Computed values

[r2SCAN meta-GGA] NaSnSb2 (I-42d): formation enthalpy = -0.06 eV atom⁻¹
[r2SCAN meta-GGA] rutile SnO2 (P42/mnm): formation enthalpy = -1.87 eV atom⁻¹; vs observed: formation enthalpy = -138.8 kcal/mol (rutile)
[r2SCAN meta-GGA] Ni3In2Sb (P-3m1): formation enthalpy = -0.19 eV atom⁻¹
[DFT (PBEsol)] Cs2Au3Se4 (Fmmm): formation enthalpy = -0.39 eV atom⁻¹
[HSE06 hybrid DFT] LiSbS2 (Pnma): formation enthalpy = -0.74 eV atom⁻¹
[r2SCAN meta-GGA] MnAg3In2 (P-3m1): formation enthalpy = 0.01 eV atom⁻¹
[r2SCAN meta-GGA] Al2SiO5 (C2/m): formation enthalpy = -3.00 eV atom⁻¹; vs observed: Al2SiO5 (sillimanite, Pnma): formation enthalpy = -2586.7 kJ/mol (298 K)
[HSE06+D3] CuBTe2 (P-3m1): formation enthalpy = 0.26 eV atom⁻¹
[r2SCAN meta-GGA] ordered BaSc2OsSn0.5Ge0.5 (Pmma): formation enthalpy = -0.67 eV atom⁻¹
[r2SCAN+U] Ca3Fe3SbSi2O14 (P321): formation enthalpy = -2.57 eV atom⁻¹
[r2SCAN+rVV10] SrLaInSeS3 (Pmc21): formation enthalpy = -1.87 eV atom⁻¹
[r2SCANh] PdGe11O24 (C2/c): formation enthalpy = -1.67 eV atom⁻¹